1. Co3Al2Sn2 in Immm: PBEsol+DMFT at 600 K with a fixed double counting, paramagnetic E_g (DMFT, paramagnetic) 0.0 eV, m*/m_DFT from DMFT 1.56, Sommerfeld constant per formula unit calculated within DMFT 19.9 mJ/(mol K²), largest instantaneous local magnetic moment along one axis from DMFT 1.35 μ_B, largest long-lived local moment along one axis in paramagnetic DMFT 0.28 μ_B
2. Ti₅P₃ in P6₃/mcm, No. 193: PBEsol+DMFT at 600 K with a fixed double counting, paramagnetic E_g (DMFT, paramagnetic) 0.0 eV, m*/m_DFT from DMFT 1.23, Sommerfeld constant per formula unit calculated within DMFT 24.7 mJ/(mol K²), largest instantaneous local magnetic moment along one axis from DMFT 1.64 μ_B, largest long-lived local moment along one axis in paramagnetic DMFT 0.23 μ_B
3. MnFeB₃ in Cmcm, No. 63, u: 7.0, double counting: fixed, bands: r2scan, kelvin: 600: r2SCAN+DMFT at 600 K with U = 7 eV and a fixed double counting, paramagnetic E_g (DMFT, paramagnetic) 0.0 eV, largest instantaneous local magnetic moment along one axis from DMFT 2.351 μ_B
4. YCo2B6 in Immm: r2SCAN+DMFT at 600 K with a fixed double counting, paramagnetic E_g (DMFT, paramagnetic) 0.0 eV, m*/m_DFT from DMFT 1.18, Sommerfeld constant per formula unit calculated within DMFT 6.1 mJ/(mol K²), largest instantaneous local magnetic moment along one axis from DMFT 1.39 μ_B, largest long-lived local moment along one axis in paramagnetic DMFT 0.10 μ_B